formula; symmetry; system; functional; result; expt.
Ba1 Hf2 O6 Pb1; P4/mmm, no. 123; -; LDA; atomic volume 13.6 Å³ per atom; -
Co4 In1 Tl1; P-6m2, no. 187; -; PET-OMat-S (machine-learned potential); bulk modulus 126 GPa; -
zinc-blende PbTe; F-43m; -; PBE; "volumetric mass density 5.636 g/cm3; mean nearest-neighbour distance 3.176 Å; unit-cell edge length a 7.335 Å; mean distance d_avg of the 4 nearest atoms from the Pb site 3.176 Å"; PbTe (altaite, Fm-3m): density 8.2 g/cm³
C2 Ge7 Pb3; Cm, no. 8; in the Sn3Ge7C2 lattice; optB86b-vdW; electronic DOS in a window of about ±0.4 eV centered on the Fermi energy 0.316 states/eV per atom; -
Bi1 Sb3 Se1 Te5; Imm2, no. 44; -; PBEsol; longest Bi–neighbour distance in the first coordination sphere 3.154 Å; -
Ca2 O6 Pb1 Zr1; P4/mmm, no. 123; -; LDA; bulk modulus 161 GPa; -
hexagonal-diamond germanium; -; (0001) plane strained biaxially by +3.6%; Tersoff (force field); "E_strain 31.20 meV per atom; avg. in-plane stress (+ = tension) 5.753 GPa"; -
Pb1 Se1 Sn1 Te1; P4/mmm, no. 123; pressure: 4 GPa; PBEsol; atomic volume 28.1 Å³ per atom; -